Computed values

r2SCAN+rVV10 gives OsIrSbTeS2 (0 0 1) (space group P2_1, #4) a specific surface energy of 1.26 J m⁻².
r2SCAN meta-GGA gives Zn3Pt2Cs (space group Cmcm, #63) an average volume per atom of 21.6 Å³/atom.
r2SCAN+rVV10 gives VCuCs2Se4 (space group Fddd, #70) a calculated E_g of 1.20 eV.
r2SCAN+D4 gives 1T-germanium disulphide (space group P-3m1, #164) a G of 26 GPa and a Young modulus of 65 GPa. Experiment gives GeS2 (amorphous) a shear modulus of 6.06 GPa (glass, listed for glass transition range) and a Young's modulus of 20 GPa.
HSE06 hybrid DFT predicts that alpha-W2La2O9 has a calculated minimum direct energy gap of 4.63 eV, a calculated density of 7.44 g cm⁻³ and a ΔE vs. competing phases of -5 meV atom⁻¹.
r2SCAN+rVV10 predicts that Zn2Rh4Ni4CsAs4 (space group P4/mmm, #123) (remark: the magnetic order is undecided) has a largest atomic magnetic moment of 0.12 Bohr magnetons, a magnetisation μ_0M of 0.02 T, an absolute spin polarisation at the Fermi level of 8 % and a ferromagnetic stabilization energy relative to the lowest competing magnetic order of 1 meV per magnetic atom.
r2SCAN meta-GGA predicts that ZrSn2 (space group Cmcm) has a ΔE_f of -0.41 eV atom⁻¹.
HSE06 hybrid DFT gives BiLaO3 (space group Pnma, #62) an average volume per atom of 16.4 Å³/atom.
RPBE predicts that Au2OsZrHf (0 0 1) (space group I4mm, #107) (slab: large) has a RPBE ΔE_ads(*H) of 0.04 eV.
r2SCAN meta-GGA predicts that Li2Cu2SiTe3Se (space group Cm) has a ΔE_f of -0.40 eV atom⁻¹.
the study of a defect (r2SCAN+rVV10, against HSE06's band edges, with one trapped carrier's self-interaction removed) predicts that K on Ba's site in Ba2SnSe3F2 (space group Pnma) has a mid-gap defect formation energy in the most favourable chemical-potential limit of 0.22 eV.
r2SCAN meta-GGA predicts that HfGa2Se2S2 (space group R3m, #160) has a ΔE_f of -1.16 eV atom⁻¹.